Relaxed structures from a DFT study of P on N's site next to Sc on Ga's site in GaN (P63mc)

They can include metastable forms and reference structures, such as a clean host or a free molecule. Learned potentials proposed many of the starting structures, and made any amorphous part.

A periodic cell (Ga77N77PSc), relaxed in HSE06:
156
Lattice="11.1438 -2.7574 5.1846 -1.592 -8.2721 10.3692 6.3679 -5.5148 -10.3692" pbc="T T T"
N 7.966 -6.422 -8.401
Ga 6.363 -7.345 -7.798
N 9.554 -7.362 -5.838
N 12.744 -7.359 -5.833
N 6.37 -7.343 -5.845
N 4.776 -4.603 -5.843
Ga 6.376 -9.172 -5.189
Ga 11.146 -6.452 -5.215
Ga 4.779 -6.435 -5.196
Ga 7.963 -6.446 -5.217
N 15.915 -9.195 -3.265
N 7.96 -6.465 -3.273
N 11.151 -6.474 -3.271
N 6.334 -3.659 -3.271
N 6.386 -9.173 -3.237
N 9.549 -9.189 -3.229
N 12.731 -9.199 -3.224
N 4.783 -6.433 -3.239
N 3.188 -3.68 -3.238
Ga 7.86 -4.65 -2.68
Ga 4.799 -10.066 -2.589
Ga 7.96 -10.11 -2.592
Ga 11.136 -10.105 -2.587
Ga 14.332 -10.113 -2.607
Ga 6.368 -7.354 -2.592
Ga 9.552 -7.354 -2.597
Ga 12.743 -7.37 -2.587
Ga 15.914 -7.365 -2.612
Ga 4.765 -4.599 -2.596
N 14.339 -10.113 -0.652
N 7.786 -4.689 -0.749
N 11.32 -4.694 -0.745
N 6.368 -12.867 -0.635
N 4.775 -10.112 -0.636
N 7.96 -10.11 -0.637
N 11.134 -10.095 -0.636
N 3.18 -7.357 -0.643
N 6.345 -7.383 -0.643
N 12.758 -7.385 -0.642
N 9.549 -7.337 -0.64
N 4.735 -4.6 -0.646
N 3.198 -1.838 -0.631
Ga 4.787 -11.942 0.019
Ga 7.96 -11.947 0.001
Ga 11.126 -11.928 0.003
Ga 14.331 -11.944 -0.009
Ga 3.185 -9.191 -0.004
Ga 6.364 -9.204 0.004
Ga 9.544 -9.178 0
Ga 12.748 -9.208 -0.009
Ga 7.926 -6.452 -0.003
Ga 11.175 -6.458 -0.001
Ga 4.768 -6.437 -0.006
Ga 14.334 -6.438 -0.011
Ga 3.164 -3.678 -0.001
Ga 6.328 -3.691 -0.002
Ga 1.613 -0.91 0.019
P 9.549 -3.677 1.802
N 14.334 -11.941 1.948
N 3.189 -9.193 1.947
N 12.751 -9.216 1.943
N 7.904 -6.498 1.948
N 3.146 -3.675 1.949
N 9.552 -14.7 1.96
N 4.779 -11.958 1.968
N 7.959 -11.947 1.959
N 11.118 -11.922 1.956
N 6.359 -9.222 1.956
N 9.541 -9.181 1.955
N 11.187 -6.5 1.951
N 1.589 -6.434 1.954
N 4.756 -6.441 1.951
N 6.277 -3.683 1.951
Ga 6.376 -12.861 2.607
Ga 9.545 -12.863 2.599
Ga 12.716 -12.815 2.586
Ga 4.768 -10.122 2.586
Ga 7.961 -10.113 2.598
Ga 11.138 -10.09 2.579
Ga 14.338 -10.113 2.588
Ga 3.173 -7.359 2.592
Ga 6.329 -7.393 2.589
Ga 12.764 -7.395 2.59
Ga 9.544 -7.336 2.581
Ga 7.778 -4.694 2.649
Ga 1.574 -4.598 2.597
Ga 4.714 -4.603 2.594
Ga 3.184 -1.841 2.583
Ga 6.375 -1.841 2.583
Ga 11.321 -4.694 2.651
N 12.736 -12.858 4.537
N 1.635 -10.113 4.543
N 4.78 -10.109 4.531
N 11.149 -10.099 4.528
N 3.179 -7.352 4.546
N 6.354 -7.353 4.54
N 12.728 -7.363 4.543
N 9.545 -7.337 4.535
N 1.588 -4.598 4.549
N 4.761 -4.596 4.548
N 14.326 -15.585 4.589
N 6.38 -12.858 4.57
N 9.548 -12.863 4.566
N 7.965 -10.113 4.565
N 7.92 -4.617 4.586
N 11.183 -4.612 4.588
Ga 9.549 -3.678 5.131
Ga 12.722 -14.691 5.197
Ga 4.76 -11.943 5.154
Ga 7.965 -11.944 5.222
Ga 11.157 -11.931 5.158
Ga 3.203 -9.188 5.187
Ga 6.356 -9.185 5.162
Ga 9.568 -9.174 5.154
Ga 12.739 -9.194 5.184
Ga 7.947 -6.45 5.199
Ga 1.587 -6.436 5.188
Ga 4.766 -6.431 5.186
Ga 11.143 -6.447 5.197
Ga 3.175 -3.679 5.188
Ga 6.347 -3.675 5.199
N 12.727 -14.702 7.144
N 11.183 -11.932 7.101
N 3.217 -9.183 7.14
N 6.346 -9.162 7.104
N 9.588 -9.162 7.098
N 1.593 -6.432 7.141
N 4.767 -6.422 7.138
N 7.955 -6.445 7.146
N 11.139 -6.431 7.142
N 7.966 -11.944 7.25
Ga 9.66 -12.929 7.693
Ga 7.967 -9.984 7.695
Ga 12.754 -12.867 7.78
Ga 1.649 -10.116 7.783
Ga 4.79 -10.108 7.777
Ga 11.146 -10.108 7.775
Ga -0.001 -7.355 7.777
Ga 3.183 -7.348 7.779
Ga 6.352 -7.333 7.783
Ga 9.557 -7.337 7.784
N 7.963 -9.907 9.625
Sc 7.962 -11.946 9.732
N 4.788 -10.113 9.733
N 11.137 -10.116 9.732
N 3.181 -7.352 9.733
N 6.345 -7.311 9.731
N 9.571 -7.319 9.729
Ga 11.184 -11.963 10.371
Ga 3.195 -9.189 10.375
Ga 9.561 -9.152 10.373
Ga 6.365 -9.148 10.369
N 11.23 -11.954 12.325
N 6.333 -9.115 12.321
N 9.59 -9.12 12.325
Ga 7.96 -9.908 13.021

A periodic cell (Ga77N77PSc, charge +1, net moment 1 μB), relaxed in HSE06:
156
Lattice="11.1438 -2.7574 5.1846 -1.592 -8.2721 10.3692 6.3679 -5.5148 -10.3692" pbc="T T T"
N 7.958 -6.419 -8.374
Ga 6.351 -7.355 -7.795
N 6.342 -7.366 -5.846
N 9.585 -7.379 -5.843
N 12.738 -7.352 -5.817
N 4.736 -4.61 -5.847
Ga 6.366 -9.197 -5.177
Ga 7.964 -6.572 -5.249
Ga 4.766 -6.438 -5.183
Ga 11.152 -6.437 -5.179
N 7.96 -6.614 -3.287
Sc 7.962 -4.589 -3.321
N 6.204 -3.584 -3.289
N 6.35 -9.225 -3.228
N 9.57 -9.233 -3.23
N 12.739 -9.193 -3.239
N 15.909 -9.197 -3.245
N 4.777 -6.429 -3.228
N 11.138 -6.431 -3.226
N 3.135 -3.667 -3.233
Ga 4.764 -10.126 -2.583
Ga 7.957 -10.115 -2.587
Ga 11.162 -10.131 -2.595
Ga 14.322 -10.113 -2.593
Ga 6.344 -7.398 -2.59
Ga 9.573 -7.404 -2.59
Ga 12.735 -7.358 -2.595
Ga 15.897 -7.367 -2.61
Ga 4.715 -4.587 -2.592
P 7.96 -4.596 -0.707
N 6.361 -12.866 -0.62
N 4.753 -10.147 -0.629
N 7.956 -10.12 -0.627
N 11.171 -10.14 -0.645
N 14.328 -10.111 -0.64
N 3.178 -7.355 -0.641
N 6.316 -7.433 -0.641
N 9.593 -7.437 -0.64
N 12.726 -7.358 -0.643
N 4.676 -4.592 -0.641
N 11.245 -4.593 -0.638
N 3.163 -1.828 -0.625
Ga 4.767 -11.968 0.024
Ga 11.158 -11.963 -0.003
Ga 7.943 -11.946 0.022
Ga 14.328 -11.947 0.001
Ga 9.585 -9.256 0
Ga 6.337 -9.249 0.001
Ga 12.739 -9.195 -0.001
Ga 7.955 -6.706 0.044
Ga 4.766 -6.436 0.001
Ga 11.141 -6.437 0.001
Ga 14.3 -6.431 0.002
Ga 3.108 -3.672 0.002
Ga 6.129 -3.544 0.043
Ga 1.58 -0.907 0.021
N 11.151 -11.952 1.948
N 3.195 -9.184 1.946
N 9.549 -14.702 1.951
N 4.779 -11.958 1.998
N 7.949 -11.952 1.997
N 14.329 -11.95 1.955
N 6.368 -9.196 1.95
N 9.563 -9.201 1.951
N 12.734 -9.193 1.952
N 7.952 -6.47 1.972
N 1.599 -6.425 1.952
N 4.777 -6.433 1.952
N 11.125 -6.429 1.952
N 3.172 -3.678 1.952
N 6.336 -3.661 1.972
N 9.574 -3.665 1.975
Ga 6.367 -12.865 2.645
Ga 9.569 -12.869 2.579
Ga 12.74 -12.868 2.589
Ga 4.775 -10.096 2.58
Ga 7.965 -10.093 2.579
Ga 11.152 -10.119 2.595
Ga 14.323 -10.112 2.592
Ga 6.347 -7.365 2.608
Ga 9.561 -7.366 2.603
Ga 12.709 -7.357 2.589
Ga 3.182 -7.348 2.59
Ga 1.584 -4.593 2.597
Ga 4.754 -4.606 2.605
Ga 7.955 -4.6 2.553
Ga 11.163 -4.601 2.61
Ga 3.195 -1.847 2.579
Ga 6.366 -1.82 2.606
N 9.595 -12.88 4.525
N 12.746 -12.872 4.539
N 1.633 -10.112 4.547
N 4.779 -10.07 4.527
N 7.975 -10.068 4.525
N 11.145 -10.113 4.546
N 12.693 -7.359 4.539
N 3.186 -7.338 4.543
N 9.545 -7.344 4.546
N 1.593 -4.585 4.549
N 4.782 -4.606 4.549
N 7.954 -4.599 4.513
N 14.322 -15.63 4.561
N 6.364 -7.356 4.553
N 11.144 -4.591 4.56
N 6.371 -12.862 4.73
Ga 4.648 -11.876 5.119
Ga 8.092 -11.874 5.121
Ga 12.734 -14.703 5.187
Ga 11.176 -11.946 5.188
Ga 14.326 -11.948 5.18
Ga 3.189 -9.162 5.194
Ga 6.377 -9.186 5.192
Ga 9.573 -9.169 5.19
Ga 12.734 -9.191 5.184
Ga 1.6 -6.421 5.189
Ga 4.778 -6.438 5.193
Ga 7.953 -6.429 5.178
Ga 11.126 -6.43 5.187
Ga 3.197 -3.7 5.192
Ga 6.372 -3.68 5.176
Ga 9.537 -3.685 5.172
N 12.731 -14.702 7.136
N 8.128 -11.857 7.08
N 11.193 -11.941 7.136
N 3.16 -9.154 7.144
N 6.374 -9.204 7.145
N 9.582 -9.155 7.136
N 1.583 -6.428 7.142
N 4.782 -6.449 7.142
N 7.958 -6.432 7.132
N 11.148 -6.424 7.134
Ga 9.614 -12.859 7.78
Ga 12.763 -12.866 7.779
Ga 1.586 -10.103 7.784
Ga 4.744 -10.067 7.781
Ga 8.001 -10.069 7.782
Ga 11.157 -10.102 7.776
Ga 6.375 -7.358 7.778
Ga 0 -7.349 7.789
Ga 3.172 -7.329 7.786
Ga 9.558 -7.331 7.776
N 11.16 -10.1 9.733
N 4.728 -10.031 9.731
N 8.013 -10.035 9.732
N 6.377 -7.361 9.73
N 3.166 -7.318 9.742
N 9.56 -7.326 9.726
Ga 11.216 -11.935 10.379
Ga 8.2 -11.816 10.416
Ga 6.373 -9.193 10.374
Ga 3.143 -9.139 10.371
Ga 9.594 -9.14 10.378
N 11.146 -11.94 12.331
N 6.369 -9.197 12.326
N 9.552 -9.197 12.329
Ga 7.961 -10.095 12.981

A periodic cell (Ga77N77PSc), relaxed in HSE06:
156
Lattice="11.1438 -2.7574 5.1846 -1.592 -8.2721 10.3692 6.3679 -5.5148 -10.3692" pbc="T T T"
N 7.959 -6.422 -8.388
Ga 6.351 -7.354 -7.802
N 6.34 -7.366 -5.859
N 9.586 -7.377 -5.854
N 4.735 -4.611 -5.859
N 12.737 -7.347 -5.811
Ga 7.963 -6.55 -5.265
Ga 6.366 -9.19 -5.179
Ga 4.77 -6.435 -5.187
Ga 11.147 -6.433 -5.18
N 15.907 -9.198 -3.251
N 7.96 -6.631 -3.334
N 6.191 -3.577 -3.334
N 6.35 -9.221 -3.229
N 9.57 -9.229 -3.228
N 12.738 -9.19 -3.238
N 4.78 -6.428 -3.232
N 11.134 -6.428 -3.226
Sc 7.96 -4.592 -3.226
N 3.137 -3.67 -3.234
Ga 4.766 -10.122 -2.586
Ga 7.957 -10.111 -2.59
Ga 11.16 -10.128 -2.595
Ga 14.322 -10.113 -2.595
Ga 6.359 -7.386 -2.592
Ga 9.557 -7.392 -2.589
Ga 12.729 -7.353 -2.595
Ga 15.897 -7.366 -2.617
Ga 4.732 -4.58 -2.593
P 7.961 -4.594 -0.787
N 6.361 -12.866 -0.626
N 4.756 -10.14 -0.632
N 7.957 -10.119 -0.632
N 11.168 -10.137 -0.644
N 14.327 -10.111 -0.64
N 3.181 -7.352 -0.641
N 6.326 -7.424 -0.64
N 9.584 -7.429 -0.637
N 12.726 -7.356 -0.642
N 4.689 -4.588 -0.639
N 11.233 -4.588 -0.633
N 3.166 -1.829 -0.63
Ga 4.768 -11.964 0.019
Ga 11.157 -11.962 -0.006
Ga 7.945 -11.945 0.015
Ga 14.328 -11.948 0
Ga 6.343 -9.235 -0.003
Ga 9.58 -9.243 -0.002
Ga 12.738 -9.192 -0.002
Ga 4.776 -6.43 -0.003
Ga 11.134 -6.431 -0.002
Ga 14.306 -6.433 0
Ga 3.123 -3.674 -0.001
Ga 1.583 -0.909 0.016
Ga 7.956 -6.637 0.059
Ga 6.19 -3.577 0.06
N 9.55 -14.7 1.946
N 11.153 -11.951 1.945
N 3.193 -9.183 1.944
N 6.367 -9.195 1.945
N 9.566 -9.201 1.95
N 4.777 -11.956 1.984
N 7.952 -11.95 1.981
N 14.328 -11.948 1.954
N 12.735 -9.193 1.952
N 7.953 -6.478 1.996
N 1.599 -6.426 1.952
N 4.778 -6.432 1.954
N 11.125 -6.429 1.954
N 3.171 -3.679 1.951
N 6.328 -3.656 1.997
N 9.584 -3.659 2.003
Ga 7.955 -4.599 2.543
Ga 6.367 -12.865 2.638
Ga 9.567 -12.869 2.572
Ga 12.74 -12.87 2.587
Ga 4.776 -10.097 2.574
Ga 7.965 -10.092 2.573
Ga 11.152 -10.119 2.593
Ga 14.329 -10.108 2.59
Ga 6.351 -7.365 2.612
Ga 9.557 -7.366 2.608
Ga 12.71 -7.355 2.587
Ga 3.185 -7.347 2.589
Ga 1.585 -4.592 2.597
Ga 4.756 -4.601 2.611
Ga 11.161 -4.598 2.614
Ga 3.196 -1.846 2.572
Ga 6.364 -1.822 2.611
N 9.594 -12.88 4.514
N 12.744 -12.869 4.539
N 1.63 -10.111 4.548
N 4.779 -10.07 4.515
N 7.973 -10.068 4.515
N 11.145 -10.113 4.547
N 12.699 -7.358 4.54
N 3.185 -7.34 4.543
N 1.593 -4.585 4.549
N 7.953 -4.6 4.517
N 14.321 -15.624 4.565
N 6.361 -7.358 4.56
N 9.549 -7.348 4.553
N 4.777 -4.606 4.557
N 11.147 -4.594 4.564
N 6.371 -12.862 4.664
Ga 4.667 -11.888 5.105
Ga 8.07 -11.885 5.108
Ga 12.732 -14.699 5.188
Ga 11.168 -11.948 5.188
Ga 14.327 -11.945 5.178
Ga 3.192 -9.168 5.193
Ga 6.375 -9.191 5.191
Ga 9.567 -9.176 5.192
Ga 12.735 -9.191 5.183
Ga 1.6 -6.422 5.188
Ga 4.777 -6.439 5.196
Ga 7.954 -6.43 5.176
Ga 11.13 -6.433 5.189
Ga 3.194 -3.691 5.194
Ga 6.372 -3.679 5.174
Ga 9.536 -3.685 5.165
N 8.138 -11.85 7.038
N 12.728 -14.7 7.136
N 11.189 -11.943 7.138
N 3.164 -9.155 7.143
N 6.374 -9.209 7.145
N 9.579 -9.158 7.139
N 1.585 -6.427 7.141
N 4.783 -6.449 7.145
N 7.957 -6.433 7.134
N 11.147 -6.428 7.135
Ga 9.595 -12.852 7.782
Ga 12.759 -12.865 7.78
Ga 1.589 -10.105 7.78
Ga 4.747 -10.086 7.781
Ga 7.998 -10.088 7.784
Ga 11.155 -10.104 7.776
Ga 6.375 -7.365 7.778
Ga 0 -7.349 7.785
Ga 3.174 -7.333 7.785
Ga 9.557 -7.335 7.777
N 11.161 -10.099 9.733
N 4.731 -10.042 9.733
N 8.012 -10.046 9.737
N 6.377 -7.363 9.73
N 3.168 -7.323 9.739
N 9.56 -7.328 9.728
Ga 8.139 -11.85 10.435
Ga 11.202 -11.937 10.378
Ga 3.153 -9.15 10.366
Ga 6.373 -9.203 10.37
Ga 9.586 -9.15 10.377
N 11.148 -11.94 12.331
N 6.369 -9.197 12.328
N 9.553 -9.194 12.33
Ga 7.963 -10.097 12.985
